| compound | space group | system | theory | remark | result |
|---|---|---|---|---|---|
| Co2Ni2GeSi | P4mm | - | PBEsol+SOC | - | density of states within about 0.2 eV of the Fermi energy 1.173 states/eV per atom; maximum local spin moment 0.358 μB; maximum absolute m_orb over all atomic sites 0.043 μB |
| Pd3TeSSe4 | P3m1 | +1.5% biaxial strain in the (0001) plane, other dimensions held | DFT-LDA | - | density of states within about 0.2 eV of the Fermi energy 0.448 states/eV per atom |
| Hf4MgN5 | Immm | - | rev-vdW-DF2 | - | density of states within about 0.2 eV of the Fermi energy 0.213 states/eV per atom |
| AgCo2Cu | P4mm | - | DFT-LDA | - | density of states within about 0.2 eV of the Fermi energy 0.720 states/eV per atom; ⟨v_F⟩ 3.710 10⁵ m/s; spin polarization near the Fermi level -50.66 %; maximum local spin moment 1.530 μB; magnetocrystalline anisotropy energy (MAE, easy axis positive) -0.100 meV/atom; MAE per unit volume (positive for easy-axis anisotropy) -1.361 MJ/m³ |
| palladium ditelluride | P-3m1 | - | OFR2 | - | density of states within about 0.2 eV of the Fermi energy 0.495 states/eV per atom; ⟨v_F⟩ 6.128 10⁵ m/s |
| Co3IrGe4 | C2/m | - | HSE06 hybrid DFT | - | density of states within about 0.2 eV of the Fermi energy 0.276 states/eV per atom |
| CuHf2IrTi2 | P4/mmm | -1.2% (001) biaxial strain | r2SCAN meta-GGA | - | density of states within about 0.2 eV of the Fermi energy 0.439 states/eV per atom; E_strain 3.460 meV/atom; half-trace of the in-plane stress tensor (compression negative) -2.638 GPa |
| Hf4MnPd3 | P4/mmm | - | HSE06 hybrid DFT | - | density of states within about 0.2 eV of the Fermi energy 0.530 states/eV per atom; polycrystalline shear modulus in the Voigt-Reuss-Hill approximation 48.99 GPa; modulus of elasticity (Hill average) 133.3 GPa; elastic stiffness c11 207.2 GPa; elastic stiffness c12 127.7 GPa; elastic stiffness c13 129.3 GPa |
| Au2CoSn | P4/mmm | - | DFT-LDA | - | density of states within about 0.2 eV of the Fermi energy 1.289 states/eV per atom; ⟨v_F⟩ 2.604 10⁵ m/s; spin polarization near the Fermi level -69.00 %; maximum local spin moment 1.379 μB |
| Sr2Ni6Sn | C2/m | +1% uniaxial strain along [100], other dimensions held | MGGAC | - | density of states within about 0.2 eV of the Fermi energy 0.824 states/eV per atom |
| Nb5Zn | P4/mmm | constrained to the Zr5Zn lattice | DFT (PBEsol) | doubtful: a control may not isolate what it is meant to, or may not be quite as described | density of states within about 0.2 eV of the Fermi energy 1.465 states/eV per atom |
| Cu2GaGe3Sr2 | Amm2 | - | r2SCAN meta-GGA | - | density of states within about 0.2 eV of the Fermi energy 0.379 states/eV per atom |